- LiSbF6 [R-3]: HSE06 calculated band gap Eg 7.3 eV
- YZrF7 [P21]: r2SCAN0 calculated band gap Eg 9.8 eV